Calculated properties

CoPt3Si4 (Pm), +1.5% shear strain between [010] and [001] by r2SCAN meta-GGA → density of states within about 0.2 eV of the Fermi energy 0.247 states/eV per atom
germanium selenide (GeSe), isolated sheet, +1.5% equibiaxial in-plane strain by DFT (PBE) → calculated smallest direct gap 1.228 eV
PbCs$_{2}$O$_{3}$ (Cmc2$_{1}$), uniaxial strain ε = -1% along [001] by DFT (PBE) → E$_{strain}$ 0.585 meV/atom, tension-positive uniaxial stress -0.740 GPa
AuAlSb4O12 (P2/m) by r2SCAN meta-GGA (remark: doubtful: it includes the strain energy of another functional's geometry) → ΔE$_{f}$ -1.40 eV atom⁻¹
Al3PAsSb (P3m1), at 2 GPa by HSE06@PBE → calculated VBM–CBM gap 1.07 eV
CdMgBr$_{4}$, isolated sheet by SevenNet-l3i5 (machine-learned potential) → ΔE$_{f}$ -1.28 eV atom⁻¹
PtCo$_{2}$Fe (P2/m), [010], [100] shear strain component = +1.12% by revTPSS → density of states within about 0.2 eV of the Fermi energy 0.838 states/eV per atom, mean Fermi velocity ⟨v$_{F}$⟩ 3.145 10⁵ m/s, spin polarisation in the vicinity of the Fermi level -61.70 %, maximum local spin moment 2.742 μB
B1 silver chloride, [001], [110] shear strain component = +4.5% by DFT (PBE) → calculated VBM–CBM gap 0.86 eV [experiment: unstrained AgCl (rock-salt, Fm-3m): band gap = 3.3 eV (indirect)]